Computed values

Rb2Pd2NpSe4 (C2/m) by r2SCAN+rVV10 → sizes of spin moments (with spin-orbit coupling, Np) 2.96 μB
Sc2FeAl3 (R-3m, no. 166) by DFT-r2SCAN → plasma frequency 4.22 eV, rms Fermi velocity 3.97 ×10⁵ m/s, resistivity times mean free path 11.8 ×10⁻¹⁶ Ω m², lowest plasma frequency 4.01 eV, highest plasma frequency 4.61 eV, resistivity times mean free path along best axis 9.18 ×10⁻¹⁶ Ω m²
La3GeN (P4/mbm, no. 127) by r2SCAN+rVV10 → net magnetic moment 0.2 μB/atom
Na2Pb3ThS6 (C2/m) by r2SCAN shifted to the HSE06 gap+SOC → calculated onset above band gap 0.21 eV, onset of direct absorption at 10 per μm 2.92 eV, direct absorption at 589 nm 0.00 per μm, efficiency of an ideal solar cell 0.5 μm thick by direct absorption 12.9 %